Calculated properties

SrCuScS3 in Cmcm, #63, Dy_Sr by r2SCAN with HSE06 band edges (remark: 4f levels left out) -> (0/+) level relative to the valence band maximum 1.85 eV, (0/+) level's depth below the conduction band minimum 0.03 eV